| formula | symmetry | case | functional | remark | result |
|---|---|---|---|---|---|
| Ni in fcc Rh (at the Σ3 (111)[1-10] coherent twin STGB) | - | replacing Rh, 3.2 solute atoms per nm² | r2SCAN | - | nearest-neighbor Ni-Rh distance (shortest) 2.65 Å; q_Bader(Ni solute) 0.28 e; grain boundary expansion relative to the clean boundary, measured along the boundary normal -0.04 Å |
| third transition state in the aqueous cleavage of the Hf-O bond of Hf(OH)3-OY(OH)2(H2O) (a cluster model of doped or mixed HfO2) by HF2⁻ | - | 3 further explicit waters, etchant at 1 mol/L, a path on which the metal first binds the new group; at this point: Hf-O breaks | ωB97M-V/SMD//B3LYP-D4 | - | Hf(central)–O(leaving) Wiberg index 0.12; intrinsic atomic orbital (IAO) charge on the Hf center 1.76 e; intrinsic atomic orbital (IAO) charge of the departing oxygen -0.85 e |
| wurtzite GaN | - | defect pair of Fe on the Ga site and a N interstitial, charge +2, spin 2, about C1 symmetry, nucleus: N with 1 N at 1.18 Å, 1 Fe at 2.04 Å and 1 Ga at 2.24 Å, part of the defect, 2.04 Å from the atom with the most spin | PBEsol on HSE06 geometries | may be spin-contaminated | isotropic ¹⁴N hfcc 2.91 MHz; ¹⁴N anisotropic hyperfine constant b (A∥ = a + 2b) -0.58 MHz; ¹⁴N NQCC 3.70 MHz; Voronoi spin population of the atom -0.041 electrons |
| short-circuited CoAl(110)/HfO2(001)/CoAl(110) capacitor with a ferroelectric Pca2_1 film | - | 8-cation-layer monodomain film, abrupt interfaces, CsCl-type CoAl electrodes strained to match, cubic fluorite as the polarization reference | PBEsol on r2SCAN+rVV10 geometries | the same calculation in r2SCAN+rVV10 missed its lab check; the electrode is strained by up to 7.3%; includes any change in the interface's bonding | change in the interfacial barrier EC − EF on ferroelectric switching (P away from minus toward the electrode) -1.15 eV |
| the reactant complex of the gas-phase reaction Hf(CH3O)3Cp + Si(OH)3(Si(OH)3) → Hf(Si(OH)3)(CH3O)2Cp + Si(OH)3(OCH3) | - | singlet; second reactant: a molecular model of an oxygen vacancy, which is an Si-Si bond; surface modeled: silica | PW6B95-D3(BJ)//ωB97X-D3(BJ) | not checked against measurements | relative enthalpy at 298 K (vs. separated reactants) -83.0 kJ mol⁻¹ |
| the gas-phase reaction Si(OCH3)3(CH2CH2CH3) + Si(OH)(OSiH3)3 → Si(OH)(OCH3)2(CH2CH2CH3) + Si(OCH3)(OSiH3)3 | - | second reactant: a molecular model of a lone silanol; surface modeled: silica | ωB97X-D3(BJ) | - | entropy change at 298 K and 1 bar from the separated reactants to the singlet activated complex of step 1 of 2 -283.0 J/(mol K); ΔZPE‡ relative to separated reactants (singlet path, step 1 of 2) 14.9 kJ mol⁻¹ |
| HfO2/SiO2 on Si0.5Ge0.5(001) pseudomorphically strained to Si | - | O atom (bonded to 2 Si at 1.60 Å with an angle of 158°; 4.2 Å from the defect's centre; 3.0 Å into the amorphous SiO2 from the SiO2/HfO2 interface nearest the channel's upper face) at a Si dangling bond (backed by two Si and one Ge) with added F (charge 0; 0.2 Å into the amorphous SiO2 from the Si0.5Ge0.5/SiO2 interface at the channel's upper face) in a stack | HSE06 | one small model of the interface; the alloy is an ordered stand-in | ground-state intrinsic atomic orbital charge q_IAO of O -0.92 e |
| CH2NH2* on Si/Ti-terminated Ti5Si3(0001) | - | - | rev-vdW-DF2 | the program warned about an electronic state | net atoms-in-molecules (AIM) charge of the adsorbate -0.59 e; work-function difference between the surface with and without the adsorbate, one adsorbate per 1.44 nm² -0.57 eV; harmonic ν_max of the adsorbate 3452 cm⁻¹ |
| (101) surface of α-cristobalite SiO2 with 4.9 Q³ silanols/nm² | - | band of the Si-O stretch of OH bonded to Hf and Si (one mode per cell) at the reacting site after the step O-H* + HfCl4 → O-HfCl3* + HCl, cell covering 1.6 square nanometres | rev-vdW-DF2 | the product may have lower forms | mean length of the bonds involved in the stretch 1.688 Å |
| SiH3SiHSiH3 adsorbed on Co/Si-terminated CoSi(100) precovered with 3.4 CO per nm² | - | 1.17 nm² cell | optB88-vdW//rev-vdW-DF2 | the same calculation in rev-vdW-DF2 missed its lab check on clean surfaces; an adsorbate has partly split | ΔEf [SiH4(g)/H2(g) reference] -2.72 eV; shift in adsorption energy vs. the clean surface (positive if weaker) 0.34 eV |
| La2Si2O7 (amorphous) | - | reaction Si-O + HCl → Si-Cl + H-O of one molecule with one Si-O bond, at one 1.63 Å bond picked for a low product, with the attacked Si bonded to 4 O, and the leaving O to 1 Si and 3 La at angles of 86°, 89° and 155° to the bond, before the molecule comes | r2SCAN+rVV10 | a learned potential made the glass | q_Bader(attacked Si) 3.21 e; q_Bader(leaving O) -1.57 e |
| monoclinic ZrO2 | P21/c | Ge on Zr's site next to Si on Zr's site, charge +1, spin 1/2, about C1 symmetry | HSE06 | - | combined contribution of all germanium atoms to the net spin magnetisation 0.00 electrons; combined contribution of all oxygen atoms to the net spin magnetisation 1.03 electrons; combined contribution of all silicon atoms to the net spin magnetisation -0.01 electrons; combined contribution of all zirconium atoms to the net spin magnetisation -0.02 electrons |
| amorphous In-Zn-O with In:Zn = 1:5 | - | Zn atom (bonded to 4 O; 3.77 Å from the defect) at an O vacancy (charge +2; the missing O was bonded to 4 Zn; nearest metals Zn at 1.9 Å, Zn at 2.0 Å, Zn at 2.1 Å, Zn at 2.9 Å and Zn at 3.3 Å) | r2SCAN | not checked against measurements; a learned potential made the glass; without the cell's charged background, about 0.2 eV higher per unit of positive charge; with the core hole its sign may differ | initial-state Zn 1s core-level shift (CLS) from the mean Zn binding energy in the defect-free film -0.06 eV; initial-state ΔBE(Zn 1s) vs. the same atom without the defect -0.19 eV |
| Al8SbAs7 | F-43m, #216 | F on the As site, ordered alloy, 24g site, 4 Al neighbours at a mean 2.47 Å | r2SCAN with HSE06 band edges | such peaks were too low in GaN | luminescence band maximum for radiative capture of an electron by the defect with charge +2 0.53 eV |
| 4H-SiC | P63mc, #186 | K on the C site, 4H phase, 1×10²⁰ defects/cm³ on C h sites, +1 charge state, spin moment 2 μB each, excluding scattering by free carriers, isotropic average | PBEsol (partly with r2SCAN force constants) + T-matrix and Boltzmann transport | the same calculation in r2SCAN missed its lab check on dopants that give free carriers; leaves out scattering by the defect's spin or reorientation; from a small supercell, whose images affect the defect strongly; sensitive to a small gap between the defect's levels | κL (300 K, defect mass perturbation only) 298 W/(m·K) |
| hydroxylated m-HfO2(-111) with 2.3 terminal and 2.3 bridging OH groups per nm² | - | band of the skeletal bend at C bonded to C and two O (mixed with the skeletal bend at C bonded to C and three F; one mode per cell) at the reacting site after the step OH* + CF3COOH → O2CCF3* + H2O, cell covering 1.3 square nanometres | PBEsol | not checked against measurements; the product may have lower forms | integrated IR absorption intensity per cell, polarised along the surface normal 0.8 km/mol |
| Ta4N5 | I4/m, #87 | Na_i migration | r2SCAN | - | Bader charge on Na at the saddle point 0.82 e; magnetic moment of Na at the transition state 0 Bohr magnetons; V_rel (saddle point) 16.8 Å³; nearest sodium-nitrogen distance at the transition state 2.08 Å |
| a single Mo adatom on Al(111) with Ru in a quarter of its top layer | - | - | transition-state theory on r2SCAN+rVV10 | not checked against measurements; the adatom is metastable, as it's lower once it enters or rearranges the surface; a lower route may have been missed; the adatom is partly embedded, or the surface buckles under it; functionals disagree on its spin; the added element's arrangement is assumed; the prefactor is assumed, and may be tenfold off | kex per path, adatom ↔ surface atom (T = 25 °C) 31 s⁻¹; kex per path, adatom ↔ surface atom (T = 100 °C) 6200 s⁻¹; kex per path, adatom ↔ surface atom (T = 250 °C) 2.6e+06 s⁻¹; kex per path, adatom ↔ surface atom (T = 400 °C) 7.3e+07 s⁻¹ |
| NbSi2 | P6222 | Zn migration by the vacancy mechanism, on Si's site, paired with a vacancy of Si | RPBE on r2SCAN geometries | not checked against measurements; activation energies built on it missed their lab check | activation energy for migration in the [001] direction 0.77 eV; upper limit on the migration energy for diffusion in all three dimensions 0.82 eV; energy of the highest solute–vacancy exchange transition state above the lowest-energy solute–vacancy pair 0.72 eV |
| reaction of ScBr2Cl with HCl to form ScBrCl2 and HBr in the gas phase | - | - | ωB97X-D3(BJ) | - | ΔSr(T = 298 K, P = 1 bar) 2.4 J/(mol K); change in zero-point energy on reaction -1.0 kJ mol⁻¹ |
| amorphous In-Ga-O with In:Ga = 1:5 | - | Ga atom (bonded to 5 O; 3.55 Å from the defect) at an O vacancy holding one H (charge -1; as H on metal; the missing O was bonded to 3 Ga; nearest metals Ga at 1.4 Å, Ga at 1.9 Å, Ga at 2.0 Å, Ga at 3.2 Å and Ga at 3.5 Å) | HSE06 on r2SCAN geometries | such values missed their lab check; a learned potential made the glass; metals trap two of the electrons, and in HSE06 such forms are almost never as stable as charge +1 | C_Q(⁷¹Ga) -23.2 MHz |
| nitrogen-doped 2H-MoTe2 (P63/mmc) at a doping level of 2.6×10²⁰ atoms/cm³ (1% Te-site substitution) | - | bulk layered structure, periodically repeated neutral impurities, r2SCAN+rVV10 lattice of the pure host, spin-orbit coupling not included | r2SCAN on r2SCAN+rVV10 geometries | not checked against measurements; its carriers are neither clearly free nor bound; the valence band edge is ill-defined | computed ⟨E⟩ − Ev of the majority-spin impurity band in the bandgap 0.10 eV; computed bottom of the majority-spin impurity band in the band gap, measured from the valence band maximum 0.07 eV; computed majority-spin in-gap impurity band maximum above the valence band edge 0.11 eV; in-gap impurity band filling (majority spin) 95 %; proportion of the impurity-induced majority-spin gap states residing on nitrogen 6 %; total projected weight on N's neighbors of the in-gap impurity states in the majority spin channel 13 % |
| 3C-GaP | - | defect pair of Si on the Ga site and a P monovacancy, charge -1, spin 1/2, about C1 symmetry, nucleus: Ga with 4 P at 2.35 to 2.37 Å, 4.0 Å from the atom with the most spin | r2SCAN on HSE06 geometries | a lower, rearranged state exists; the isotropic part lacks core polarization; in a test radical the isotropic part was over 25% off the all-electron value | Fermi contact term for ⁶⁹Ga 101 MHz; axial hyperfine coupling constant b of ⁶⁹Ga (with A∥ = a + 2b) 6.39 MHz |
| HfZrO4 | Pc, #7 | defect pair of Ga on the Hf site and N on the O site, ordered alloy, lowest-energy configuration for each charge state | HSE06 | its two charges lie on unlike sites or axes; not checked against measurements | (1+/2-) defect level above the top of the valence band 2.37 eV; pressure derivative of the (+1/-2) level position above the valence-band maximum -2 meV/GPa; pressure coefficient of the (+1/-2) transition level relative to the conduction band, as depth below the CBM 13 meV/GPa |
| C-type Y2O3 | - | defect pair of Ca on the Y site and F on the O site, lowest-energy configuration for each charge state | HSE06 | not checked against measurements | ΔEf (q = 0) at a hydrostatic volume change ΔV/V0 = -1.5% 36 meV; ΔEf (q = 0) at a hydrostatic volume change ΔV/V0 = +1.5% -40 meV; E_f(ε) − E_f(0) for charge state q = 0, biaxial strain ε = -2% in the (001) plane, most favorable orientation 19 meV; E_f(ε) − E_f(0) for charge state q = 0, biaxial strain ε = +2% in the (001) plane, most favorable orientation -86 meV; formation energy at -1% strain under [110] uniaxial stress relative to the unstrained crystal, charge state 0, energetically most favourable orientation 2 meV; formation energy at +1% strain under [110] uniaxial stress relative to the unstrained crystal, charge state 0, energetically most favourable orientation -17 meV |
| (0001) face of wurtzite-structure ZnO after hydroxylation, carrying 5.6 OH bridges per nm² | - | Sn atom (in Br3Sn; bonded to 3 Br, and to 2 O of the surface) of the adsorbed product of the step O-H* + SnBr4 → O-SnBr3* + HBr, surface coverage 0.92 nm⁻² | PBEsol ΔSCF on r2SCAN+rVV10 geometries | not checked against measurements; the slab has an unscreened polarization field; the product may have lower forms; less sure, as electrons probably drifted into a level that the hole pulls down | Sn 3d5/2 binding energy shift relative to Sn bonded to 4 Br in gas-phase SnBr4 -4.27 eV |
| atomic S on the Si-terminated ZrSi2(021) surface | - | axes c < a < b, 1.6 S atoms/nm², most stable site | rev-vdW-DF2 | this method missed its lab check on pure metals | energy of adsorption per S atom from H2S gas with release of H2 gas (negative for an exothermic process) -2.18 eV |
| diamond (C) | - | Li substitutional, charge -1, spin 1, about Cs symmetry, nucleus: C with 4 C at 1.49 to 1.55 Å, 1.49 Å from the atom with the most spin, mean of 2 alike | DD-PBE0 on HSE06 geometries | - | carbon-13 contact hyperfine coupling -6.96 MHz; dipolar part of the ¹³C hyperfine interaction, (A∥ − A_iso)/2 0.93 MHz; Voronoi spin population of the atom 0.001 electrons |
| clean rutile GeO2(110) surface | - | etch step CH2F2(g) → CH2F (on 1 O) + F (on 1 Ge) (CH2F2 breaking its C-F bond), computational cell spanning 1.07 nm² in the surface plane | transition-state theory on rev-vdW-DF2//r2SCAN+rVV10 | not checked against measurements; sensitive to the slab's thickness | base-10 logarithm of the reaction rate in s⁻¹ per unoccupied site, starting from the gaseous reactant at 1 Torr and 25 °C -9.5; base-10 logarithm of the reaction rate in s⁻¹ per unoccupied site, starting from the gaseous reactant at 1 Torr and 250 °C -5.0; base-10 logarithm of the reaction rate in s⁻¹ per unoccupied site, starting from the gaseous reactant at 1 Torr and 600 °C -2.4; log10(k/s⁻¹) for barrier crossing from the adsorbed state at 25 °C -7.5; log10(k/s⁻¹) for barrier crossing from the adsorbed state at 250 °C 1.0; log10(k/s⁻¹) for barrier crossing from the adsorbed state at 600 °C 5.6 |
| antiferrodistortive SrTiO3 | - | defect pair of Al on the Ti site and H at an interstitial site, charge 0, C1 but nearly Cs symmetry, local vibrational mode: the 3rd highest of 3, a bend or wag of H across its bond to O | RPBE at r2SCAN's lattice | the perfect host has unstable modes in r2SCAN; may lie within the host's longitudinal optical band | ω_harm 870 cm⁻¹ |
| an isolated pair of neutral Tc and Re atoms | - | lowest electronic state found, relative to the separate atoms | scalar-relativistic LDA | not checked against measurements | interaction energy at a separation of 0.35 Å 10712.2 eV; interaction energy at a separation of 0.4 Å 7332.3 eV; interaction energy at a separation of 0.45 Å 5104.4 eV; interaction energy at a separation of 0.5 Å 3593.9 eV; interaction energy at a separation of 0.6 Å 1915.1 eV; interaction energy at a separation of 0.7 Å 1091.7 eV |
| CF2/Ir(100) | - | - | RPBE//rev-vdW-DF2 | the same calculation in rev-vdW-DF2 missed its lab check | formation energy E_f with respect to gaseous HF, CH4 and H2 2.28 eV |